Calculated properties

[r2SCAN+U] Mg30NbNiO32 in P4/mmm, tetragonal: volume = 9.4 Å³/atom
[r2SCAN+U shifted to the HSE06 gap] F6NiSnZn in P312, trigonal: refractive index at long wavelengths = 1.67, electronic permittivity = 2.79, refractive index at 589 nm = 1.70, birefringence at long wavelengths = 0.002, birefringence at 589 nm = 0.003, Abbe number = 30
[r2SCAN+rVV10] C15H18N2O2S in P-1, triclinic: nearest neighbours (H–N) = 1.02 Å, nearest neighbours (C–H) = 1.08 Å, nearest neighbours (C–O) = 1.23 Å, nearest neighbours (C–N) = 1.33 Å, nearest neighbours (C–C) = 1.36 Å, nearest neighbours (C–S) = 1.68 Å
[HSE06] SrIn2O4 in Fd-3m: calculated band gap = 3.30 eV; vs expt.: SrIn2O4 (tunnel structure, Pnma): band gap 3.6 eV
[r2SCAN+rVV10 shifted to the HSE06 gap] C7H12NO5P in P-1, triclinic: refractive index at long wavelengths = 1.68, electronic permittivity = 2.81, refractive index at 589 nm = 1.71, birefringence at long wavelengths = 0.243, birefringence at 589 nm = 0.272, Abbe number = 31
[HSE06] Cu2Mg2Sb4Sr3 in P-3m1, trigonal: calculated band gap = 0.76 eV
[r2SCAN+U+rVV10] F5H8N2Ti in Pnma, orthorhombic: site moments (Ti) = 0.69 μB
[r2SCAN] CaRu2Si4Sr in Pm, monoclinic: calculated band gap = 0.00 eV